Q: What does DFT (LDA) give for a neutral vacant Pd site (11-fold site) in trigonal Pd6Sb2P (P31m) (27-atom cell, μi = μi(pure element)) (remark: doubtful: it includes the strain energy of another functional's geometry)?
A: The defect formation enthalpy ΔHf is 0.55 eV.

Task: estimate the DFT (LDA) result for C substituting for N (next to 3 In, 2 Sc and 1 Y) in Y2ScInN4 (Pmm2) (1 in 16) (remark: doubtful: it includes the strain energy of another functional's geometry).
Answer: substitutional energy 4.05 eV